First-principles data

We ran LAK ΔSCF on r2SCAN geometries on an O atom (neighbours Ga at 1.83 Å (which has 4 O), Ga at 1.84 Å (4 O), In at 2.17 Å (5 O)) in InGaZnO4 quenched into the amorphous state at 270 K ps⁻¹ (sample 6, generated by quenching, no defect introduced) (remark: not checked against measurements; a learned potential made the glass) and found that its core-electron binding energy shift ΔCEBE of O 1s from the O mean in the defect-free film is 0.48 eV.
We ran DFT-r2SCAN on an In atom (neighbours O at 2.11, 2.12, 2.16, 2.19, 2.19 and 2.32 Å; nearest metal Zn at 2.97 Å; 3.42 Å from the defect) at interstitial H (charge 0; as H on metal; nearest metals Zn at 1.7 Å, In at 2.1 Å, Zn at 3.0 Å, Zn at 3.3 Å and In at 3.4 Å) in amorphous In-Zn-O with In:Zn = 2:1 (remark: a learned potential made the glass; the structure isn't a minimum in HSE06; this method's Ga and In couplings were 30 to 70% too small in two measured radicals; the isotropic part lacks core polarization; this form is never the stable one in HSE06) and found that its ¹¹⁵In Fermi contact hyperfine coupling is -35.4 MHz, its principal ¹¹⁵In hyperfine coupling constant of least magnitude is -35.3 MHz, its intermediate-magnitude principal value of the ¹¹⁵In hyperfine tensor is -35.4 MHz and its largest-magnitude principal value of the ¹¹⁵In hyperfine tensor is -35.6 MHz.